First-principles data

Compound & Symmetry & Theory & Remark & Excess enthalpy over a mechanical mixture of P6/mmm HfB2 and P6/mmm VB2 [meV/atom] \\
\hline
HfVB4 & #71 & MS2 & doubtful: it includes the strain energy of another functional's geometry & 68.50 \\